DFT results

Ni3IrCu2 in Fddd was studied in DFT (r2SCAN), where its volume equals 11.5 Å³/atom. TlAgMgCl6 in P-31c, No. 163 was studied in r2SCAN+rVV10, where its formation energy equals -1.31 eV/atom.